{"compound": "copper", "space_group": "Fm-3m, No. 225", "system": "Cl–Cl solute pair (both atoms on Cu lattice sites), separated by 2.91 Å, their lattice sites by 2.53 Å, 2 host atoms adjacent to both, 108-site supercell", "method": "RPBE on rescaled r²SCAN geometries", "remark": "the same calculation in r2SCAN missed its lab check on indium's pairs in Cu and Ag; the interaction reaches far, so further shells and periodic images may matter", "pair binding energy (positive when binding is favorable) [eV]": 0.550}
{"compound": "single Rh adatom on free-standing pristine monolayer h-BN under 2% biaxial tensile strain", "method": "HSE06+rVV10 on r²SCAN+rVV10 geometries", "remark": "the same calculation in r2SCAN+rVV10 missed its lab check", "binding energy at the most stable site, relative to the free atom (positive = bound) [eV]": 1.09, "energy of the transition state for crossing the sheet, with the free atom as zero [eV]": 5.08}
{"compound": "one silver atom on free-standing monolayer 1H-WS2 with a vacancy of one tungsten and all its six sulfur neighbours", "method": "HSE06+rVV10 on r²SCAN+rVV10 geometries", "remark": "the same calculation in r2SCAN+rVV10 missed its lab check; the empty opening is metastable", "binding energy at the most stable site, relative to the free atom (positive = bound) [eV]": 4.71, "energy relative to an adatom on the pristine sheet at its deepest site [eV]": -4.14}
{"compound": "one Pt atom on free-standing monolayer 1H-MoSe2 with a vacancy of one Mo and three of its Se neighbours (cut from the upper face)", "method": "RPBE on r²SCAN+rVV10 geometries", "remark": "the same calculation in r2SCAN+rVV10 missed its lab check", "binding energy at the most stable site, relative to the free atom (positive = bound) [eV]": 5.57, "energy relative to an adatom on the pristine sheet at its deepest site [eV]": -3.54}
{"compound": "Ag", "space_group": "Fm-3m", "system": "In-Pt pair (In on Ag's site and Pt on Ag's site), 108-site supercell, 4.14 Å apart, on lattice sites 4.11 Å apart, sharing 4 host neighbours", "method": "PBEsol on rescaled r²SCAN geometries", "remark": "the same calculation in r2SCAN missed its lab check on indium's pairs in Cu and Ag; may not be converged with the k-mesh", "pair binding energy (positive when binding is favorable) [eV]": -0.026}
{"compound": "single Pt atom on S-deficient freestanding monolayer 1T-HfS2, one S atom removed from the top surface", "method": "rev-vdW-DF2 on r²SCAN+rVV10 geometries", "remark": "the same calculation in r2SCAN+rVV10 missed its lab check", "binding energy at the most stable site, relative to the free atom (positive = bound) [eV]": 7.20, "energy of the transition state for crossing the sheet, with the free atom as zero [eV]": -4.31, "energy relative to an adatom on the pristine sheet at its deepest site [eV]": -2.59, "energy change from an adatom on the pristine sheet to the transition state for crossing the sheet [eV]": 0.30}
{"compound": "one W atom on free-standing monolayer 1H-MoS2 with one S vacancy in the top face, under 4% biaxial tensile strain", "method": "HSE06+rVV10 on r²SCAN+rVV10 geometries", "remark": "the same calculation in r2SCAN+rVV10 missed its lab check", "binding energy at the most stable site, relative to the free atom (positive = bound) [eV]": 6.17, "energy of the transition state for crossing the sheet, with the free atom as zero [eV]": -4.04, "energy relative to an adatom on the pristine sheet at its deepest site [eV]": -1.05, "energy change from an adatom on the pristine sheet to the transition state for crossing the sheet [eV]": 1.08}
{"compound": "one W atom on a free-standing 1H-NbS2 monolayer with a top-bottom S vacancy pair at the closest possible separation", "method": "rev-vdW-DF2", "remark": "the same calculation in r2SCAN+rVV10 missed its lab check", "binding energy at the most stable site, relative to the free atom (positive = bound) [eV]": 7.20, "energy of the transition state for crossing the sheet, with the free atom as zero [eV]": -5.05, "relative energy of the deepest site (zero: W atom in its bulk) [eV]": 1.54, "energy change on moving one W atom from the bulk to the transition state for crossing the sheet [eV]": 3.69, "energy relative to an adatom on the pristine sheet at its deepest site [eV]": 0.19, "energy change from an adatom on the pristine sheet to the transition state for crossing the sheet [eV]": 2.34}
{"compound": "one Al atom on free-standing monolayer graphene with a pore from four removed atoms (one C and its three nearest neighbours) edged by 6 atoms each bearing one H", "method": "HSE06+rVV10 on r²SCAN+rVV10 geometries", "remark": "the same calculation in r2SCAN+rVV10 missed its lab check", "binding energy at the most stable site, relative to the free atom (positive = bound) [eV]": 2.08, "energy of the transition state for crossing the sheet, with the free atom as zero [eV]": -0.78, "energy relative to an adatom on the pristine sheet at its deepest site [eV]": -0.94, "energy change from an adatom on the pristine sheet to the transition state for crossing the sheet [eV]": 0.36}
{"compound": "iridium", "space_group": "Fm-3m, No. 225", "system": "Al_Ir-H_i pair, 108-site supercell, pair separation 1.83 Å, 3 common host neighbors, H coordinated by 3 Ir", "method": "PBEsol on rescaled r²SCAN geometries", "remark": "not checked against measurements", "pair binding energy (positive when binding is favorable) [eV]": -0.166}
{"compound": "one Al adatom on freestanding monolayer h-BN with a single V_B, in-plane lattice expanded by 6% biaxially", "method": "rev-vdW-DF2 on r²SCAN+rVV10 geometries", "remark": "the same calculation in r2SCAN+rVV10 missed its lab check", "binding energy at the most stable site, relative to the free atom (positive = bound) [eV]": 11.87, "energy relative to an adatom on the pristine sheet at its deepest site [eV]": -11.38}
{"compound": "one Pd atom on free-standing monolayer 1H-MoS2 with O in place of both S atoms of one column", "method": "HSE06+rVV10 on r²SCAN+rVV10 geometries", "remark": "the same calculation in r2SCAN+rVV10 missed its lab check; a site away from the opening is lower", "binding energy at the most stable site, relative to the free atom (positive = bound) [eV]": 1.90, "energy relative to an adatom on the pristine sheet at its deepest site [eV]": 0.25}
{"compound": "one Ca atom on unsupported perfect graphene", "method": "HSE06+rVV10 on r²SCAN+rVV10 geometries", "remark": "the same calculation in r2SCAN+rVV10 missed its lab check; may not be converged", "binding energy at the most stable site, relative to the free atom (positive = bound) [eV]": 0.90, "energy of the transition state for crossing the sheet, with the free atom as zero [eV]": 11.12}
{"compound": "single Ir atom on freestanding pristine monolayer 1H-MoSe2", "method": "rev-vdW-DF2 on r²SCAN+rVV10 geometries", "remark": "the same calculation in r2SCAN+rVV10 missed its lab check", "binding energy at the most stable site, relative to the free atom (positive = bound) [eV]": 3.20, "energy of the transition state for crossing the sheet, with the free atom as zero [eV]": -2.05}
{"compound": "single Zn atom on freestanding pristine monolayer 1H-MoTe2", "method": "RPBE on r²SCAN+rVV10 geometries", "remark": "the same calculation in r2SCAN+rVV10 missed its lab check", "binding energy at the most stable site, relative to the free atom (positive = bound) [eV]": -0.13, "energy of the transition state for crossing the sheet, with the free atom as zero [eV]": 2.56}
{"compound": "one Ru atom on free-standing monolayer 1H-MoS2 with one S vacancy in the top face, under 6% biaxial tensile strain", "method": "r²SCAN+rVV10", "remark": "this method missed its lab check", "binding energy at the most stable site, relative to the free atom (positive = bound) [eV]": 5.28, "energy of the transition state for crossing the sheet, with the free atom as zero [eV]": -4.20, "relative energy of the deepest site (zero: Ru atom in its bulk) [eV]": 1.39, "energy change on moving one Ru atom from the bulk to the transition state for crossing the sheet [eV]": 2.47, "energy relative to an adatom on the pristine sheet at its deepest site [eV]": -2.03, "energy change from an adatom on the pristine sheet to the transition state for crossing the sheet [eV]": -0.94}